DFT results

1. Cu [Fm-3m], Ru-F complex formed by replacing two Cu atoms with one Ru and one F, 108-site supercell, 4.34 Å apart, on lattice sites 4.37 Å apart, sharing 1 host neighbour: DFT (r2SCAN) (remark: this method missed its lab check on indium's pairs in Cu and Ag) pair binding energy (positive when binding is favorable) 0.036 eV